According to rigid-ion Morse (force field), orthorhombic GeSi3O8 (Pmmm) has a V/N of 8.6 Å³/atom.